Computed values

We ran r²SCAN+SOC on a neutral selenium antisite on the mercury site (Se_Hg) (next to 4 S) in Hg2Zn2S3Se (space group No. 8) (32-atom cell, from the pure elements) (remark: doubtful: it includes the strain energy of another functional's geometry) and found that its formation energy is 2.1 eV.
We ran SCAN+rVV10 on a neutral H interstitial in PH4Br (space group P4/nmm) (48-atom cell, from the pure elements) (remark: doubtful: it includes the strain energy of another functional's geometry) and found that its formation energy is 2.4 eV.
We ran MACE-MPA-0 (machine-learned potential) on a neutral silicon vacancy defect (v_Si) in Ca2Ir3Si (calcium iridium silicide) (space group No. 166) (24-atom cell, from the pure elements) and found that its formation energy is 2.8 eV.
When a neutral magnesium vacancy defect (v_Mg) (site 1 of 3) in Mg6CuGaO8 (magnesium copper gallium oxide) (space group No. 123) (32-atom cell, from the pure elements) is calculated with r²SCAN+D4 (remark: doubtful: it includes the strain energy of another functional's geometry), the formation energy is 4.2 eV.
When a neutral Sn-on-Ge antisite in SnGeSe4 (space group P-42c) (24-atom cell, from the pure elements) is calculated with LDA (remark: doubtful: it includes the strain energy of another functional's geometry), the formation energy is -0.2 eV.
We ran HSE on a neutral aluminum vacancy defect (v_Al) in CaMgZn2Al intermetallic (space group No. 119) (25-atom cell, from the pure elements) (remark: doubtful: it includes the strain energy of another functional's geometry) and found that its formation energy is 1.4 eV.
When a neutral lanthanum vacancy defect (v_La) in lanthanum yttrium oxide (LaYO3) (space group No. 187) (30-atom cell, from the pure elements) is calculated with SevenNet-0 (machine-learned potential), the formation energy is 10.3 eV.
When a neutral sulfur vacancy defect (v_S) (next to 2 Sn and 1 Th) in Rb2ThSnS4 (rubidium thorium tin sulfide) (space group No. 10) (32-atom cell, from the pure elements) is calculated with optB86b-vdW (remark: doubtful: it includes the strain energy of another functional's geometry), the formation energy is 3.9 eV.
We ran r²SCAN+D3(BJ) on a neutral titanium antisite on the tellurium site (Ti_Te) (site 6 of 7) in Zr3TiSeTe7 (space group No. 156) (36-atom cell, from the pure elements) and found that its formation energy is 3.8 eV.
We ran MACE-MPA-0+D3(BJ) (machine-learned potential) on a neutral Y-on-Sc antisite (site 2 of 2) in YScN2 (space group C2/m) (32-atom cell, from the pure elements) and found that its formation energy is 0.5 eV.
When a neutral Ti-on-Ta antisite (next to 5 Si, 4 Ta and 6 Ti) in Ti5Ta5Si6 (space group Amm2) (32-atom cell, from the pure elements) is calculated with r²SCAN+SOC, the formation energy is -0.3 eV.
We ran r²SCAN+D3(BJ) on a neutral Se vacancy (site 2 of 2) in Sc4GeSe3 (space group I4/mmm) (32-atom cell, from the pure elements) and found that its formation energy is 4.5 eV.